Calculated properties

Compound, Symmetry, Case, Functional, Remark, Result
Ba₂Ge₄IrPt₃, "P-4m2, no. 115", "Cs dopant on a Ba site, 1 in 8", r²SCAN+SOC, "doubtful: the cells may differ in a second way, such as a distortion that only some of them made, so their differences needn't come from the stated change", electronic density of states near the Fermi level (within about 0.4 eV) 0.515 states/eV per atom
Ba2Nb5O9, P4/mmm, "F substituting for O (site 4 of 4), 1 in 18", DFT-PBEsol, -, electronic density of states near the Fermi level (within about 0.4 eV) 0.252 states/eV per atom
Y12Pb2As7Sb7, R-3, far pair, DFT-HSE06, -, electronic density of states near the Fermi level (within about 0.4 eV) 0.257 states/eV per atom
AlAu₃, "Fmmm, no. 69", -, DFT (LDA), -, electronic density of states near the Fermi level (within about 0.4 eV) 0.281 states/eV per atom
MoAl5, R-3c, "Mg substituting for Mo, 1 in 8", DFT-r2SCAN, -, electronic density of states near the Fermi level (within about 0.4 eV) 0.290 states/eV per atom
Pd8AgTe2, C2/m, -, DFT-r2SCAN, -, electronic density of states near the Fermi level (within about 0.4 eV) 0.503 states/eV per atom
Ga₂S₅Se₃Zr₄, "Cm, no. 8", -, DFT-PBEsol, -, "electronic density of states near the Fermi level (within about 0.4 eV) 0.332 states/eV per atom; energy of mixing ΔE_mix (reference states: Zr₂GaSe₄ and Zr₂GaS₄, both in space group P2/m) 1.132 meV/atom"
Ti6Co7Al16, Fm-3m, "Rh substituting for Co (site 1 of 2), 1 in 7", DFT-r2SCAN, -, electronic density of states near the Fermi level (within about 0.4 eV) 0.708 states/eV per atom
N₅TaY₄, "I4, no. 79", -, DFT-r2SCAN, -, electronic density of states near the Fermi level (within about 0.4 eV) 0.223 states/eV per atom
NbPt₉Zr₂, "P4/mmm, no. 123", "Fe dopant on a Pt site (site 2 of 4), 1 in 18", DFT-HSE06, "doubtful: the average over energy may be far from the value at the Fermi level itself, and can even change the other way", electronic density of states near the Fermi level (within about 0.4 eV) 0.270 states/eV per atom
AgInNi₂, "P-6m2, no. 187", -, HISS, -, electronic density of states near the Fermi level (within about 0.4 eV) 0.401 states/eV per atom
LaRh₆Sn₄, "P-6m2, no. 187", -, DFT-PBEsol, -, electronic density of states near the Fermi level (within about 0.4 eV) 0.489 states/eV per atom
Au₅Pd₅Sr₂, "Pmmm, no. 47", "Na dopant on a Sr site (next to 6 Au and 12 Pd), 1 in 4", DFT-PBEsol, -, electronic density of states near the Fermi level (within about 0.4 eV) 0.529 states/eV per atom
AuLi4, I4/m, -, DFT-PBEsol, -, electronic density of states near the Fermi level (within about 0.4 eV) 0.345 states/eV per atom
luzonite (AsCu₃S₄), -, -, optPBE-vdW, -, electronic density of states near the Fermi level (within about 0.4 eV) 0.231 states/eV per atom
C₃Ta₂Y₂, "P-1, no. 2", "neutral C vacancy (next to 2 Ta), 35-atom cell", HSE03, -, electronic density of states near the Fermi level (within about 0.4 eV) 0.412 states/eV per atom
Zr2NbSe6, -, "As substituting for Se (next to 1 Nb and 2 Zr) in a sheet, 1 in 18", rev-vdW-DF2, doubtful, electronic density of states near the Fermi level (within about 0.4 eV) 0.361 states/eV per atom
LaPtAs, P63/mmc, -, DFT-PBEsol, -, electronic density of states near the Fermi level (within about 0.4 eV) 0.348 states/eV per atom
Ag₂CuNiO₄, "P2/m, no. 10", "neutral Ni vacancy, 32-atom cell", DFT-PBEsol, doubtful: this method may have relaxed the cell to another structure than the given one, electronic density of states near the Fermi level (within about 0.4 eV) 0.532 states/eV per atom; near-EF spin polarization -5.31 %; total spin moment per cell 3.515 μB; maximum local spin moment 0.420 μB
Al₄FeGa₂Zn₂, "Amm2, no. 38", -, MS-B86bl, -, electronic density of states near the Fermi level (within about 0.4 eV) 0.409 states/eV per atom
WMn2, Fd-3m, -, HSEsol, -, electronic density of states near the Fermi level (within about 0.4 eV) 0.846 states/eV per atom
TaIrCo, P63/mmc, "Nb substituting for Ta, 16.7% Nb", r²SCAN+rVV10, -, electronic density of states near the Fermi level (within about 0.4 eV) 0.639 states/eV per atom
Rh₃V, "Pm-3m, no. 221", "Ti dopant on a vanadium site, 12.5% Ti", HSEsol, -, electronic density of states near the Fermi level (within about 0.4 eV) 0.409 states/eV per atom
RhCoPd2As2, P-4m2, "Zn substituting for Pd, 1 in 8", MS-B86bl, -, electronic density of states near the Fermi level (within about 0.4 eV) 0.390 states/eV per atom
P₃Rh₄Sr, "P4/mmm, no. 123", -, rev-vdW-DF2, -, electronic density of states near the Fermi level (within about 0.4 eV) 0.377 states/eV per atom
Ba₂CuGa₇, "P4mm, no. 99", "neutral Ba vacancy (next to 4 Cu and 12 Ga), 30-atom cell", DFT-PBEsol, -, electronic density of states near the Fermi level (within about 0.4 eV) 0.391 states/eV per atom
Ag₃Ga₃Mg, "R-3, no. 148", -, OFR2, -, electronic density of states near the Fermi level (within about 0.4 eV) 0.244 states/eV per atom
AgGa₂LaRh, "Cmme, no. 67", -, r²SCAN+SOC, -, electronic density of states near the Fermi level (within about 0.4 eV) 0.505 states/eV per atom
Ga₃La, "P6₃/mmc, no. 194", "Pb dopant on a Ga site, 1 in 18", r²SCAN+SOC, -, electronic density of states near the Fermi level (within about 0.4 eV) 0.284 states/eV per atom
Ag2InSe2S, Cc, "Cd substituting for In, 1 in 6", DFT-HSE06, -, electronic density of states near the Fermi level (within about 0.4 eV) 0.486 states/eV per atom
Au₄Pt₅, "I4/mmm, no. 139", "neutral Pt vacancy (next to 6 Au and 6 Pt), 27-atom cell", DFT-HSE06, -, electronic density of states near the Fermi level (within about 0.4 eV) 0.598 states/eV per atom
MnAuCuAl, F-43m, -, DFT-r2SCAN, -, electronic density of states near the Fermi level (within about 0.4 eV) 0.325 states/eV per atom; near-EF spin polarization -17.64 %; maximum local spin moment 3.941 μB